Simulation summary

DFT (LDA) predicts that La<sub>5</sub>Ag<sub>4</sub>Sn intermetallic (P4/mmm) (+2.25% [110]/[001] shear strain) has an electronic DOS in a window of about ±0.2 eV centered on the Fermi energy of 1.084 states/eV per atom.